Calculated properties

| compound | symmetry | theory | states at the Fermi level [per eV per atom] |
|---|---|---|---|
| orthorhombic Al2PtSc8 | No. 71 | r²SCAN | 0.63 |
| Y2InGa2 | P4/mbm | r²SCAN | 0.58 |
| monoclinic MnAg3Cl7 | No. 8 | r2SCAN+U+rVV10 | 0.43 |
| Sc2MgCrC | P4/mmm | r²SCAN | 0.30 |
| LiAc2RhO6 | C2/m | r²SCAN | 0.34 |
| NiAgIn | Cmcm | r²SCAN | 0.46 |
| trigonal Zn3Rh2Ni | No. 164 | r²SCAN | 0.40 |
| monoclinic GaSc4AsTe2 | No. 10 | r²SCAN | 0.27 |
| orthorhombic Au5MgBa12 | No. 71 | r²SCAN | 0.82 |
| tetragonal Ir3HfSc2 | No. 123 | r²SCAN | 0.31 |
| hexagonal AlCuPdZr | No. 186 | r²SCAN | 0.64 |
| tetragonal GaPt9Nb2 | No. 123 | r²SCAN | 0.64 |